[DFT-PBE] Tl2SnCl6 (space group Fm-3m), -0.8% biaxial strain in the (110) plane: E_strain = 0.267 meV per atom, mean biaxial stress (tension positive) = -0.177 GPa